{"compound": "CuGa₂LiS₃Se", "space_group": "P1", "method": "DFT-PBEsol", "mh* (harmonic average over directions) [m_0]": 0.493, "isotropic shear modulus μ (Hill approximation) [GPa]": 27.70, "Hill-averaged Young's modulus [GPa]": 72.37, "Γ-point frequency of the computational cell's topmost phonon branch [cm^-1]": 409.1, "mixing energy relative to LiCuGa₂Se₄ and LiCuGa₂S₄ in the I4̄ structure [meV per atom]": 3.267, "isotropic Poisson ratio (VRH)": 0.306}
{"compound": "HNa₂SbSr", "space_group": "P4/mmm", "method": "DFT-r2SCAN", "mh* (harmonic average over directions) [m_0]": 0.288}